{"formula": "gaseous Zn(OSiMe3)2", "case": "name: bis(trimethylsiloxo)zinc", "xc": "ωB97X-D3(BJ)", "vibrational zero-point energy [eV]": 6.306}
{"formula": "trisilylamine adsorbed on amorphous Al2O3 with 7.2 F per nm²", "case": "intact molecule, surface coverage 0.90 nm^-2", "xc": "rev-vdW-DF2//r²SCAN+rVV10", "remark": "not checked against measurements; one small patch, and a learned potential made the glass; the surface is metastable, as it has a lower form", "electronic adsorption energy ΔE_ads, exothermic negative [eV]": -1.14}
{"formula": "heavily doped Ge (Fd-3m) with Bi substituting for 0.781% of the host atoms (3.4×10²⁰ cm⁻³)", "case": "periodically doped with neutral impurities, r2SCAN cell parameters from before doping, excluding SOC, CB edge read at the L point", "xc": "LAK on r²SCAN geometries", "remark": "not checked against measurements; the sampled k-points may miss some valleys", "height of the Fermi level above the conduction band bottom in the undoped crystal with the same free-electron density and a uniform neutralising background [eV]": 0.271}
{"formula": "Al3Ge2NiY3", "sg": "P-62m", "case": "at the r2SCAN equilibrium geometry", "xc": "LAK", "ρ₀λ product along a (constant mean free path approximation) [×10⁻¹⁶ Ω m²]": 19.3, "c-axis ρ₀λ figure of merit in the constant-mean-free-path approximation [×10⁻¹⁶ Ω m²]": 32.2, "ratio λ/⟨σ⟩ of mean free path to direction-averaged conductivity (constant λ) [×10⁻¹⁶ Ω m²]": 22.3}
{"formula": "the aqueous conversion of [Zn(OH)3(H2O)]⁻ (distorted tetrahedral, singlet) to [Zn(OH)3]⁻ (trigonal planar, singlet)", "case": "balanced by liquid water", "xc": "LC-ωPBE-D3(BJ)/SMD//B3LYP-D4 with no outer waters", "remark": "not checked against measurements", "ΔG°(25 °C) [kJ/mol]": 2.0}
{"formula": "bare CoSi2(111), ending in a Si-Co-Si trilayer", "case": "surface Si atom (bonded to 3 Co and 2 Si, and to S of the adsorbate; level with the adsorbate-free surface's top heavy atom) beside intact adsorbed COS, coverage 0.91 per nm²", "xc": "r²SCAN ΔSCF on r²SCAN+rVV10 geometries", "remark": "its lab check passed, but had no case like this; at best metastable, as a reacted form is lower", "Fermi-referenced Si 2p3/2 XPS binding energy calibrated to a single measured peak [eV]": 99.46, "binding energy offset of the silicon 2p3/2 photoemission peak from the substrate's own peak [eV]": 0.07, "Si 2p3/2 CLS in the initial-state approximation, relative to the substrate peak [eV]": 0.12, "screening component of the substrate-referenced silicon 2p3/2 binding-energy shift [eV]": -0.05}
{"formula": "amorphous InGaZnO_x (In/Ga/Zn molar ratio 4/2/3)", "case": "O atom (bonded to 2 In, 1 Ga and 1 Zn; to 2 In, 2 Ga and 1 Zn without the defect; 2.35 Å from the defect) at an O vacancy (charge 0; the missing O was bonded to 2 In and 1 Ga; nearest metals Ga at 1.4 Å, In at 1.8 Å, In at 2.3 Å, Zn at 2.7 Å and Zn at 3.4 Å)", "xc": "r²SCAN", "remark": "not checked against measurements; a learned potential made the glass; with the core hole its sign may differ", "ΔEB(O 1s, initial state) with respect to the pristine-film O average [eV]": -0.07, "O 1s binding energy shift without final-state effects, relative to the same atom in the absence of the defect [eV]": 0.13}
{"formula": "gaseous MoCl3(OtBu)", "case": "name: (tert-butoxo)trichloromolybdenum", "xc": "binary-encounter-Bethe (BEB) theory on Hartree-Fock orbitals with an ωB97M-V threshold", "remark": "not checked against measurements; Hartree-Fock's electronic state may differ from DFT's", "70 eV total electron ionisation (EI) cross-section [Å²]": 23.6, "100 eV total electron ionisation (EI) cross-section [Å²]": 23.3, "200 eV total electron ionisation (EI) cross-section [Å²]": 18.7, "500 eV total electron ionisation (EI) cross-section [Å²]": 11.1, "1000 eV total electron ionisation (EI) cross-section [Å²]": 6.74}